DFT results

cubic Ag3SO4F in P-43m by HLE17 → effective mass of electrons 0.51 mₑ
TaZn2 in Fd-3m by HSE06 → calculated band-gap energy 0.0 eV
orthorhombic Ga6AsP5 in C222, under uniaxial strain of +1.6% in the [010] direction by r2SCAN → maximum distance from Ga to its first-shell neighbors 2.432 Å, ⟨ε⊥⟩ -0.469 %
Al13C2 in R-3m by PET-MAD-S 1.6 (machine-learned potential) → Voigt–Reuss–Hill shear modulus 29.45 GPa, isotropic Young's modulus in the Voigt–Reuss–Hill (VRH) scheme 77.36 GPa, C11 103.5 GPa, C12 48.71 GPa, C13 45.51 GPa, C33 138.9 GPa
tetragonal Ni4Pd4Fe in I4/mmm, (110)-plane biaxial strain: -3% by PET-OMat-S (machine-learned potential) → E(ε) − E(0) 16.01 meV per atom, half-trace of the in-plane stress tensor (compression negative) -6.872 GPa
cubic MnUBa2O6 in Fm-3m by MACE-MPA-0 (machine-learned potential) → Voigt–Reuss–Hill shear modulus 41.73 GPa, isotropic Young's modulus in the Voigt–Reuss–Hill (VRH) scheme 111.6 GPa, Poisson's ratio (Hill) 0.338, vL (polycrystal) 4.933 km/s, S-wave velocity of the polycrystalline material 2.443 km/s, θD^el 325.6 K
Sc3Ru2Ga in P4/mmm, +2% biaxial strain in the (001) plane by TM → average volume per atom 17 Å^3/atom
tetragonal FeCrNb4B4 in P4/m by LDA → electronic DOS in a window of about ±0.2 eV centered on the Fermi energy 0.446 states/eV per atom, spin polarisation near the Fermi level 36.97 %, highest spin magnetic moment among all atomic sites 1.474 μB